r²SCAN on HSE06 geometries gives Nb on Sn's site next to Zn on Sn's site in rutile SnO2 (P42/mnm) (charge 0, spin 1/2, about Cs symmetry) a net spin on all the Nb atoms of 0.00 electrons, a net spin on all the O atoms of 1.03 electrons, a net spin on all the Sn atoms of -0.02 electrons and a net spin on all the Zn atoms of -0.01 electrons.